Computed values

formula, symmetry, system, observed, method, result
rhombohedral FeVF6, No. 148, -, -, r2SCAN+U, D_calc 3.67 g/cm³; E_compound − E_competing phases 1 meV per atom
rhombohedral BaLaFeO3, No. 166, -, -, r2SCAN+U, maximum atomic magnetic moment μ_max 2.92 Bohr magnetons; saturation magnetization 0.00 T; E(lowest non-FM order) − E(FM) -212.2 meV per magnetic atom
trigonal Rb2Li4UO6, No. 164, -, -, r2SCAN, volume 14 Å³ per atom
tetragonal Y2ZrO5, No. 119, -, -, r2SCAN, D_calc 5.28 g/cm³; E_compound − E_competing phases 168 meV per atom; E_coh 7.20 eV/atom
GdOF, I4/m, "gap: HSE06, wavelength: 589, thickness: 500", GdOF (phase not stated): refractive index = 1.8 (at 589 nm), "r2SCAN with independent particles and HSE06's gap, at long wavelengths", static refractive index in the independent-particle approximation 1.61; zero-frequency birefringence at the independent-particle level 0.066
orthorhombic WFeSi, No. 63, -, -, r2SCAN, volume 12 Å³ per atom
triclinic Na3Mn2Si2O8, No. 1, -, -, PBE, volume 14 Å³ per atom
cubic Na3Ir4Si4, No. 217, -, -, PBE, D_calc 7.77 g/cm³; E_compound − E_competing phases -1 meV per atom; E_coh 5.12 eV/atom; D(EF) 0.45 per eV per atom